formula; symmetry; system; theory; result
Tl3AsSe2S; Cm; -0.8% axial strain in the [001] direction; PET-OMAD-S (machine-learned potential); volume per atom 27.0 A^3/atom
Pb3NiTe4; R3m; -; DFT-LDA; density of states within about 0.2 eV of the Fermi energy 0.688 states/eV per atom